We ran DD-RSH-CAM on an Ir_W center in tungsten trioxide (space group P-421m, tetragonal) (site fraction 1/8) and found that its calculated gap between filled and empty levels is 2.002 eV, its net spin moment of the cell is 3 μB and its largest spin moment on one atom is 1.152 μB.

When a Sn_Ga center (next to 3 As and 1 P) in Ga3AlPAs3 (space group Pmm2, orthorhombic) (site fraction 1/12) is calculated with HSE06 (remark: doubtful: it includes the strain energy of another functional's geometry), the substitution energy is 2.02 eV.